crystal	case	method	remark	minimum He ion energy to give the threshold recoil [eV]	minimum Ne ion energy to give the threshold recoil [eV]	minimum Ar ion energy to give the threshold recoil [eV]	minimum Kr ion energy to give the threshold recoil [eV]	minimum Xe ion energy to give the threshold recoil [eV]	minimum electron energy to give the threshold recoil [keV]
hydroxylated monoclinic HfO₂(001) with 7.6 bridging OH per nm²	recoil ejection of O from the surface, kick along the outward normal to the O atom, which has 2 O-Hf bonds to the surface and lies 0.78 Å below the highest atom, 1.06 nm² cell at 0 K	r2SCAN molecular dynamics	not checked against measurements; from the kinematics of one elastic head-on hit from behind, so not a sputtering threshold	17.5	11.3	13.7	20.8	28.9	76.0